Calculated properties

Si junction formed by driving in As from a 45 nm, 4×10²⁰ cm⁻³ doped layer into a background of 3×10¹⁷ cm⁻³ B at 1250 °C for 0.0065 s with the interstitial population scaled by 5
functional: VASP (LDA)
extent of dopant drive-in: 5.38 nm
sheet resistivity: 119 Ω/sq
slope of the dopant profile at the junction: 0.665 nm/decade
active dopant concentration at the surface: 27.0 10¹⁹ cm⁻³

32-nm-thick silicon film containing 6×10²⁰ phosphorus atoms/cm³ on a wafer with 3×10¹⁷ boron atoms/cm³ after heat treatment at 1220 °C for 0.005 seconds
functional: VASP (r2SCAN) with the Fermi model
extent of dopant drive-in: 13.8 nm
sheet resistivity: 138 Ω/sq
slope of the dopant profile at the junction: 1.07 nm/decade
active dopant concentration at the surface: 30.6 10¹⁹ cm⁻³